First-principles data

At the r2SCAN level, an Ti atom occupying an Ir site in amorphous Ir₄₅Ta₅₅ (mean value over the sites sampled) (remark: not checked against measurements; a learned potential made the glass; only 1 site gave a value; sites were chosen for an easy hop of the host's atom) shows a binding energy to a neighbouring Ir vacancy (positive if they attract) of -0.25 eV.